Within r²SCAN, C on Si's site next to vanadium (V, which isn't a vacancy) on Si's site in 4H-SiC (P63mc) (4H polytype, charge -1, C1 symmetry, atom: the defect's C, with 4 C as neighbours) (remark: the defect has a further local mode, which wasn't calculated) is found to have an on-site force constant along the stiffest axis (all other atoms fixed) of 23.6 eV/Å², an on-site IFC (intermediate axis, other atoms fixed) of 20.4 eV/Å² and a lowest eigenvalue of the single-atom Hessian (all other atoms frozen) of 19.7 eV/Å².